DFT results

CaV(PO4)2 (C2/m) by r2SCAN+U => density 3.26 g/cm³, energy above competing phases -4 meV/atom
CdZn4Te5 (P3m1) by DFT (r2SCAN) => density 5.63 g/cm³, energy above competing phases 19 meV/atom, cohesive energy 2.38 eV/atom